| Formula | System | Method | Remark | Result |
|---|---|---|---|---|
| Si(100)-(2×1), with one F on each dimer atom | N atom (in C2H8NSi; bonded to 2 C and Si) of reacted SiH3(NMe2) (split into C2H8FNSi (with F from the slab, with no bond to the surface) and H (on Si)), coverage 0.85 per nm² | r2SCAN ΔSCF on r2SCAN+rVV10 geometries | not checked against measurements; other products may be lower | core-level N 1s binding-energy shift (relative to N bonded to 2 C and Si in gaseous SiH3(NMe2)) 0.02 eV; initial-state part of the N 1s shift (relative to N bonded to 2 C and Si in gaseous SiH3(NMe2)) 1.23 eV; final-state (screening) part of the N 1s shift (relative to N bonded to 2 C and Si in gaseous SiH3(NMe2)) -1.21 eV |
| TMS-functionalized α-cristobalite SiO₂(101) with 2.4 O-TMS and 2.4 OH per nm² | N atom (in a molecule with no bond to the surface; bonded to 2 C; accepting an H bond from O) of intact adsorbed imidazole, at a coverage of 0.61/nm² | HSE06 ΔSCF on r2SCAN+rVV10 geometries | not checked against measurements; one of several forms of this termination | core-level N 1s binding-energy shift (relative to N bonded to 2 C in gaseous imidazole) -0.44 eV |
| am-Ta₂O₅ with a surface OH concentration of 4.7 per nm² | N atom (in C8H19N2Ta; bonded to C and Ta) of the adsorbed product of the step O-H* + O-Ta(NtBu)(NEt2)2* → (O)2Ta(NtBu)(NEt2)* + HNEt2 (earlier: Ta(NtBu)(NEt2)3 binds at O-H and loses NEt2 as HNEt2), at a coverage of 0.79/nm² | HSE06 ΔSCF on r2SCAN+rVV10 geometries | not checked against measurements; one small patch, and a learned potential made the glass; the surface is metastable, as it has a lower form; the product may have lower forms | core-level N 1s binding-energy shift (relative to N bonded to C and Ta in gaseous Ta(NtBu)(NEt2)3) -0.52 eV |
| Si₃N₄ on the polar planes of Al₀.₂₅Ga₀.₇₅N | N atom (bonded to 1 H at 1.02 Å and 2 Si at 1.75 to 1.81 Å; 2.7 Å from the defect's centre; 2.2 Å into the amorphous Si3N4 from the interface at the N face (000-1) of Al0.25Ga0.75N) at an N vacancy (charge -1; 3.7 Å into the amorphous Si3N4 from the interface at the N face (000-1) of Al0.25Ga0.75N) in a stack | PBEsol ΔSCF on HSE06 geometries | atoms' shifts narrowly missed their lab check; one small model of the interface | defect-induced shift in the N 1s binding energy of the same atom -0.26 eV; N 1s initial-state shift referenced to the same atom without the defect -0.29 eV; final-state component of the N 1s CLS vs. the same atom in the defect-free cell 0.03 eV |
| nitrided 4H-SiC(112̄0)/SiO₂ stack | N atom (bonded to 3 Si at 1.75 to 1.77 Å; 5.9 Å from the defect's centre; 0.9 Å into the 4H-SiC from the interface) at interstitial H (charge -1; 3.5 Å into the amorphous SiO2 from the interface) in a stack | PBEsol ΔSCF on HSE06 geometries | atoms' shifts narrowly missed their lab check; one small model of the interface | defect-induced shift in the N 1s binding energy of the same atom -0.30 eV; N 1s initial-state shift referenced to the same atom without the defect -0.30 eV; final-state component of the N 1s CLS vs. the same atom in the defect-free cell 0.00 eV |
| pristine (0001) facet of β-phase Si₃N₄ | N atom (bonded to 2 C and Ta, and to Si of the surface; N-C 1.49 to 1.50 Å, N-Ta 2.25 Å, N-surface Si 1.87 Å) of intact adsorbed Ta(NMe2)5, at a coverage of 0.67/nm² | HSE06 ΔSCF on r2SCAN+rVV10 geometries | not checked against measurements; the surface is metastable, as it has a lower form; at best metastable, as a reacted form is lower | N 1s binding energy shift with respect to N bonded to 2 C and Ta in gaseous pentakis(dimethylamido)tantalum, average of 5 such atoms 2.51 eV |
| SiO₂ film on Si₃N₄ | N atom (bonded to 3 Si at 1.71 to 1.78 Å; 3.2 Å from the defect's centre; 0.8 Å into the amorphous SiO2 from the interface) at an N vacancy with added Cl (charge 0; 1.9 Å into the amorphous SiO2 from the interface) in a stack | HSE06 ΔSCF | atoms' shifts narrowly missed their lab check; one small model of the interface; atoms move off their sites; includes this model's interface dipole | ΔBE(N 1s) vs. the interior mean of defect-free amorphous Si₃N₄ 1.62 eV |
| (111) facet of In₂O₃ in the bixbyite structure, hydroxylated to 3.4 bridging OH per nm² | N atom (in C9H17N2Zr; bonded to 2 C and Zr) of the adsorbed product of the step O-H* + ZrCp(NMe2)3 → O-Zr(C5H5)(NMe2)2* + HNMe2, at a coverage of 0.56/nm² | HSE06 ΔSCF on r2SCAN+rVV10 geometries | not checked against measurements; the product may have lower forms | ΔEB(N 1s) referenced to the mean of 3 N atoms bonded to 2 C and Zr in gas-phase CpZr(NMe2)3 -0.21 eV |
| GaN | defect pair of a scandium substitutional on gallium and a fluorine substitutional on nitrogen (Sc_Ga–F_N), charge 0, atom: N with 3 Ga at 1.91 to 1.95 Å and 1 Sc at 2.09 Å, 2.1 Å from the defect | PBEsol ΔSCF on r2SCAN geometries | such values missed their lab check | N 1s XPS chemical shift relative to the defect-free host -0.44 eV |
| bare monoclinic-phase HfO₂ (1̄11) substrate | N atom (in C6H4N3; bonded to 2 N, and to Hf of the surface) of reacted benzotriazole (split into C6H4N3 (on Hf) and H (on O)), at a coverage of 0.76/nm² | r2SCAN ΔSCF on r2SCAN+rVV10 geometries | not checked against measurements; other products may be lower | core-level N 1s binding-energy shift (relative to N bonded to 2 N in gaseous benzotriazole) -0.93 eV; initial-state part of the N 1s shift (relative to N bonded to 2 N in gaseous benzotriazole) 0.58 eV; final-state (screening) part of the N 1s shift (relative to N bonded to 2 N in gaseous benzotriazole) -1.51 eV |
| am-Al₂O₃ with a surface OH concentration of 7.2 per nm² | N atom (bonded to 2 C and Hf; one of 3 alike) of intact adsorbed Hf(NEtMe)4, at a coverage of 0.45/nm² | r2SCAN ΔSCF on r2SCAN+rVV10 geometries | not checked against measurements; one small patch, and a learned potential made the glass; the surface is metastable, as it has a lower form; at best metastable, as a reacted form is lower | N 1s binding energy shift vs. N bound to 2 C and Hf in gaseous TEMAH 0.14 eV; initial-state N 1s CLS (ref. N bound to 2 C and Hf in TEMAH gas) 0.72 eV; final-state contribution to the N 1s core-level shift relative to N bonded to 2 C and Hf in gas-phase Hf(NEtMe)4 -0.58 eV |
| anatase TiO₂(001) hydroxylated to 4.7 terminal OH groups/nm² | N atom (in C10H31N5Ta; bonded to H, 2 C and Ta) of reacted Ta(NMe2)5 (turned into C10H31N5Ta (with H from the slab, on O)), at a coverage of 0.78/nm² | HSE06 ΔSCF on r2SCAN+rVV10 geometries | not checked against measurements; the real surface's full reconstruction is left out; other products may be lower | N 1s binding energy shift with respect to N bonded to 2 C and Ta in gaseous pentakis(dimethylamido)tantalum, average of 5 such atoms 2.06 eV |